{"formula": "a-Al2O3 on a-InGaZnO4", "case": "O atom (bonded to 1 Al at 1.79 Å, 1 Ga at 1.90 Å and 1 Zn at 1.97 Å; 4.3 Å from the defect's centre; 1.8 Å into the amorphous InGaZnO4 from the interface) at an O vacancy with added 2 Cl (charge 0; 0.4 Å into the amorphous InGaZnO4 from the interface) in a stack", "xc": "r2SCAN ΔSCF on HSE06 geometries", "remark": "atoms' shifts narrowly missed their lab check; one small model of the interface; includes a wider rearrangement of the stack", "ΔEB(O 1s) relative to the same atom in the defect-free system [eV]": 1.01}
{"formula": "amorphous In-Ga-Zn oxide (In:Ga:Zn = 1:4:1)", "case": "O atom (bonded to 3 Ga; to 1 In and 2 Ga without the defect; 3.26 Å from the defect) at an O vacancy holding one H (charge -1; as H on metal; the missing O was bonded to 1 In, 1 Ga and 1 Zn; nearest metals Ga at 1.7 Å, In at 2.0 Å, Zn at 2.2 Å, Ga at 3.2 Å and Ga at 3.7 Å)", "xc": "DFT (r2SCAN)", "remark": "such values missed their lab check; a learned potential made the glass; metals trap two of the electrons, and in HSE06 such forms are almost never as stable as charge +1", "C_Q(¹⁷O) [MHz]": 6.34, "electric field gradient asymmetry parameter": 0.14}
{"formula": "bare Ge(100), with buckled dimers (p(2×2))", "case": "O atom (bonded to C and Al, and to Ge of the surface) of intact adsorbed AlMe2(OiPr), coverage 0.78 per nm²", "xc": "HSE06 ΔSCF on r2SCAN+rVV10 geometries", "remark": "its lab check passed, but had no case like this", "O 1s BE (vs. E_vac of the adsorbate-free surface, one-point calibration to experiment) [eV]": 536.62}
{"formula": "shorted FeCAP made of (001)-oriented Pca21 ZrO2 and Mo(110) electrodes", "case": "8 cation planes thick, bcc Mo strained to fit the film, abrupt single-domain model, polarization counted from cubic fluorite, with 1/2 O removed for each outermost cation at its top interface, polarized toward the top interface", "xc": "LDA on r2SCAN+rVV10 geometries", "remark": "not checked against measurements; includes any change in the interface's reconstruction", "uncorrected ΔE_red (stoichiometric → reduced interface, vs. O2 at 0 K) [eV per O removed]": 4.81}